DFT results

At the DFT (LDA) level, tetragonal PdRh2Ru(110) in P4/mmm (7.6 Å thick layer) shows a work function of 5.38 eV.
According to r2SCAN+SOC, the (11-20) surface of YHf2N3 in P-3m1 (9.7 Å film) has a work function of 3.06 eV.
According to revTPSS, monoclinic In4BiLa3O12 in Pm (remark: doubtful: it includes the strain energy of another functional's geometry) has an energy of mixing from LaInO3 and BiInO3 in the Pnma structure of 1.567 meV/atom.
At the DFT-HSE06 level, a neutral H interstitial (H_i) in monoclinic In5P2As2Sb in Cm (supercell size: 30 atoms) shows a calculated widest gap near the Fermi level of 0.423 eV and a calculated gap between filled and empty levels of 0.000 eV.
According to DFT-PBEsol, Fe substituting for Cu in ZrCuSiP in P4/nmm (1 in 8) (remark: doubtful) has a substitution energy of -0.02 eV.
At the DFT-r2SCAN level, a neutral H interstitial (H_i) in rhombohedral Ba2NH in R3m (supercell size: 28 atoms) shows a calculated widest gap near the Fermi level of 1.624 eV and a calculated gap between filled and empty levels of 0.000 eV.
According to MS-PBEl, tetragonal Ga8AgMg2 in P4/mmm has a density of states within about 0.4 eV of the Fermi level of 0.357 states/eV per atom.
According to SevenNet-l3i5 (machine-learned potential), MgHgI2 in R-3m (remark: doubtful: it relaxed to a cell whose proportions differ from the given one's by over 8%) has a formation energy of -0.84 eV/atom.
According to vdW-DF-C09, Pd on the Rh site (Pd_Rh) in cubic SnRhZrLi in F-43m (on 1 of 8 sublattice sites) (remark: doubtful: it includes the strain energy of another functional's geometry) has a substitution energy of 1.11 eV.
At the HISS level, scheelite-type VScO4(001) in I41/a (10.5 Å thick layer) shows an ionization energy of 9.63 eV.
According to optB86b-vdW, a neutral Pd-on-Ca antisite in CaPdO3 in Cmcm (30-atom cell) has a net spin moment of the cell of 1.999 μB and a largest spin moment on one atom of 0.917 μB.
According to DFT-PBEsol, orthorhombic GaCdNO(110) in Pca21 (8.9 Å thick layer) has a surface energy of 1.50 J/m2.